{"compound": "dimerized Si₀.₅Ge₀.₅(100)-(2×1) with all dimer atoms singly capped by chlorine", "system": "etch step H(g) → H (on the site's neighbour Si), with none of the surface's bonds parted (the first reaction of H• near the Si-Si back bond of (*Si)2SiCl2; once the site has reacted with 1 Cl2), near the site: one Si that starts bonded to Si at 2.33, Si at 2.35, Si at 2.35 and Ge at 2.41 Å, 1.22 nm² cell", "method": "r2SCAN+rVV10", "remark": "includes the strain of a crowded layer; one random arrangement of the alloy", "zero-point correction to the adsorption energy before reaction [eV]": 0.03, "zero-point correction to the reaction energy (from the separated reactants to the product) [eV]": 0.15}
{"compound": "gaseous GaMe2(OCH2CF3)", "system": "name: dimethyl(2,2,2-trifluoroethoxo)gallium", "method": "G0W0@ωB97X-D3(BJ)//ωB97X-D3(BJ)", "remark": "not checked against measurements", "binding energy of occupied level 20 (counted from the highest, with levels of like energy grouped) [eV]": 26.2, "binding energy of occupied level 21 (counted from the highest, with levels of like energy grouped) [eV]": 30.8, "binding energy of occupied level 22 (counted from the highest, with levels of like energy grouped) [eV]": 38.0, "binding energy of occupied level 23 (counted from the highest, with levels of like energy grouped) [eV]": 40.7}
{"compound": "bixbyite diindium trioxide", "system": "Mo_In-Oᵢ, charge +3, on the In site with 6 O at 2.13 to 2.23 Å, atom: O with 1 O at 1.46 Å, 1 Mo at 2.01 Å and 1 In at 2.23 Å, part of the defect", "method": "HSE06 ΔSCF on r2SCAN geometries", "remark": "such values missed their lab check", "core-level O 1s binding-energy shift (relative to the perfect crystal) [eV]": 4.07}
{"compound": "silicon carbodiimide nitride", "space_group": "Aea2", "system": "point defect Coᵢ", "method": "HSE06 hybrid DFT", "remark": "a lower state may be missing; less sure for a partly filled d or f shell; the carriers may be the host's own; a charge may not be stable; the host's gap may be too narrow; this method missed its lab check", "transition level above valence band (-2/-3) [eV]": 5.47, "transition level below conduction band (-2/-3) [eV]": 0.31}
{"compound": "YF₃(010) + 1 YF₃ unit", "system": "reaction Y* + 3 F* + 3 HCl(g) → YCl3(g) + 3 HF(g) at the added Y atom (originally bonded to 6 F), simulation cell with a 1.66 nm² cross-section parallel to the surface", "method": "RPBE//r2SCAN+rVV10", "remark": "r2SCAN+rVV10 missed its lab check on which materials etch", "overall reaction energy per atom removed [eV]": 2.19}
{"compound": "unsaturated As bond with As, Ga and In back-bonds, one each, near the interface of Al₂O₃ on As-terminated In₀.₅Ga₀.₅As(001)", "system": "1.4 Å into the In0.5Ga0.5As from interface 2, the lower As-terminated (001) face of In0.5Ga0.5As against Al2O3, total charge 0, reaction: among the atoms of As-H + HF, a step that breaks As-H, As-H and Al-F and forms As-F and H-H", "method": "HSE06 hybrid DFT", "remark": "one path at one site in one model; an end point may not be fully relaxed; the path dips below its end; not checked against measurements", "energy of the final state relative to the neutral passivated site alone and HF in the gas [eV]": 0.73}
{"compound": "CH3C(CH2)CH3 adsorbed on Al-terminated Ni2Al3(10-11)", "method": "RPBE//rev-vdW-DF2", "remark": "the same calculation in rev-vdW-DF2 missed its lab check", "adsorption energy (negative if bound) [eV]": -0.64, "formation energy (against CH4(g) and H2(g)) [eV]": 3.03}
{"compound": "hydroxylated HfO₂ (monoclinic) (1̄11), 2.3 terminal + 2.3 bridging OH/nm^2", "system": "reaction O-SiH2(NHtBu)* + H2O → O-SiH2(OH)* + tBuNH2 (co-reactant's ligand exchange; following O-H* + SiH2(NHtBu)2 → O-SiH2(NHtBu)* + tBuNH2; the grafted Si is bonded to two O of the surface), cell cross-section 1.31 nm² parallel to the surface", "method": "RPBE//r2SCAN+rVV10", "remark": "not checked against measurements", "adsorption energy before reaction (negative if bound) [eV]": -0.67, "reaction energy (from the separated reactants to the separated products, at the best site found) [eV]": -1.11}
{"compound": "symmetric tilt grain boundary in hcp Hf with tilt axis [12̄10] and grain boundary plane (303̄1)", "method": "r2SCAN meta-GGA", "remark": "this method missed its lab check", "grain boundary energy [J/m²]": 0.785, "excess volume per area [Å]": 0.18}
{"compound": "gas-phase reaction BBr₃ + PH₃ → BBr₂PH₂ + HBr", "method": "ωB97X-D3(BJ)", "activation entropy at 298 K and 1 bar (from separated reactants, singlet path) [J/(mol K)]": -135.1, "zero-point contribution to the activation enthalpy (from separated reactants, singlet path) [kJ/mol]": -2.2}
{"compound": "reaction Cu(cyclo[CCH2CH2CHCHCH2CH2CH])* → Cu* + cyclo[CCH2CH2CHCHCH2CH2CH]* on Al/Cu-terminated θ-CuAl2(101)", "method": "rev-vdW-DF2", "remark": "this method missed its lab check; the saddle has no imaginary mode on a rigid slab; the saddle is mainly another motion than the bond's breaking", "activation barrier from the adsorbed reactant [eV]": 0.24}
{"compound": "niobium(III) nitride", "space_group": "P6̄m2", "system": "point defect Mn_N", "method": "optB86b-vdW on r2SCAN geometries", "remark": "not checked against measurements", "solution energy (against bulk Mn and N2) [eV]": 7.23}
{"compound": "4H-carborundum", "system": "point defect Hg_Si, 4H polytype, charge -1, spin 1/2, on the hexagonal site of Si, about C1 symmetry, nucleus: Si with 4 C at 1.84 to 1.90 Å, 1.84 Å from the atom with the most spin, mean of 2 alike", "method": "DD-PBE0 on HSE06 geometries", "remark": "the isotropic part lacks core polarization", "isotropic ²⁹Si hyperfine coupling a [MHz]": 18.0, "axial ²⁹Si hyperfine coupling b (A∥ = a + 2b) [MHz]": -0.16}
{"compound": "amorphous In-Ga-Zn oxide (In:Ga:Zn = 3:1:1)", "system": "O atom (neighbours Zn at 1.87 Å (which has 4 O), Ga at 1.92 Å (6 O), In at 2.03 Å (6 O)), defect-free, quenched sample 8, 1 eV broadening, energy scale calibrated to ZnO's measured peak", "method": "r2SCAN with half a core hole", "remark": "such values missed their lab check; a learned potential made the glass", "onset of the O K-edge absorption (where the cross-section reaches 0.25 Mb) [eV]": 531.81, "centroid of the O K-edge absorption (over 528 to 548 eV) [eV]": 539.04, "peak energy of the O K-edge absorption (1st of 4 peaks) [eV]": 534.1, "peak energy of the O K-edge absorption (2nd of 4 peaks) [eV]": 539.1, "peak energy of the O K-edge absorption (3rd of 4 peaks) [eV]": 541.0, "peak energy of the O K-edge absorption (4th of 4 peaks) [eV]": 545.4}
{"compound": "c-boron nitride", "system": "point defect Ni_B, charge -1, spin 1, about Cs symmetry, nucleus: N with 3 B at 1.49 to 1.51 Å and 1 Ni at 1.81 Å, 1.81 Å from the atom with the most spin", "method": "r2SCAN on HSE06 geometries", "remark": "in a test radical the isotropic part was over 25% off the all-electron value", "isotropic ¹⁴N hyperfine coupling a [MHz]": 5.62, "axial ¹⁴N hyperfine coupling b (A∥ = a + 2b) [MHz]": 3.48}
{"compound": "amorphous In-Ga-Zn oxide (In:Ga:Zn = 2:3:1)", "system": "Ga atom (bonded to 5 O at 1.84 to 2.29 Å) (the lower in coupling of 2 such), defect-free, quenched sample 7", "method": "r2SCAN meta-GGA", "remark": "such values missed their lab check; a learned potential made the glass", "quadrupole coupling C_Q of ⁷¹Ga [MHz]": -26.8, "field-gradient asymmetry η": 0.71}